At the r2SCAN meta-GGA level, NbV$_{2}$Al$_{4}$ in I4/mmm shows an average net Bader charge per Nb atom of 0.41 e, an average net Bader charge per V atom of 0.29 e and an average net Bader charge per Al atom of -0.25 e.
At the HSE06 hybrid DFT level, C$_{13}$H$_{20}$BrNO$_{4}$ in P-1 shows a calculated band gap of 4.8 eV.